Simulation summary

| Compound | Space group | System | Functional | Remark | ²⁷Al isotropic hyperfine coupling constant [MHz] | Axial part b of the aluminum-27 hyperfine interaction (A∥ = A_iso + 2b) [MHz] |
|---|---|---|---|---|---|---|
| α-Al2O3 | R-3c | N on O's site next to interstitial Cu, charge -1, spin 1/2, about C1 symmetry, nucleus: Al with 5 O at 1.79 to 2.08 Å and 1 Cu at 2.12 Å, with the most spin | r2SCAN on HSE06 geometries | this charge is never the stable one; the isotropic part lacks core polarization | 1002 | 29.2 |
| wurtzite AlN | P63mc | Pt on Al's site, charge +2, spin 1/2, about Cs symmetry, nucleus: Al with 4 N at 1.86 to 1.90 Å, 3.23 Å from the atom with the most spin, mean of 2 alike | DD-PBE0 on HSE06 geometries | the isotropic part lacks core polarization | 3.04 | 1.84 |
| monoclinic hafnium oxide | P21/c, #14 | Al–Sc complex (Al_{Hf}–Sc_{Hf}), charge -1, spin 1/2, about C1 symmetry, nucleus: Al with 6 O at 1.84 to 2.18 Å, part of the defect, 1.87 Å from the atom with the most spin | PBEsol on HSE06 geometries | this charge is never the stable one; the isotropic part lacks core polarization | -13.7 | 0.87 |
| rutile GeO2 | P42/mnm | Al on Ge's site next to Ga on Ge's site, charge 0, spin 1, about Cs symmetry, nucleus: Al with 6 O at 1.84 to 2.00 Å, part of the defect, 2.0 Å from the atom with the most spin | PBEsol on HSE06 geometries | not a gapped ground state in this method; the isotropic part lacks core polarization | -6.74 | 0.25 |
| Si2N2O | Cmc21 | Al on Si's site next to Al on Si's site, charge -1, spin 1/2, about C1 symmetry, nucleus: Al with 1 O at 1.70 Å and 3 N at 1.81 to 1.88 Å, part of the defect, 1.88 Å from the atom with the most spin | HSE06 hybrid DFT | the isotropic part lacks core polarization | -23.7 | 0.80 |